Calculated properties

Compound & Symmetry & Functional & K0 [GPa] \\
\hline
Co2 Hf1 Zn1 Zr1 & Imm2 & HSE12s & 154 \\
I1 O6 Pb1 Sc1 & P312 & HISS & 100 \\
H4 Li4 O3 S1 & Pm & MACE-MPA-0 (machine-learned potential) & 38 \\
Fr3CsAt4 & Im-3m & HSE06 & 10 \\
ordered Si1.5Ge0.5C3 & Cm & PBEsol & 205 \\
TaCr2Mn & F-43m & MACE-MPA-0 (machine-learned potential) & 210 \\
AgHg2GaSe3S & Cm & PET-OMAD-S (machine-learned potential) & 54 \\
Al1 C2 Ge1 Mo4 & P-6m2 & PBEsol & 213 \\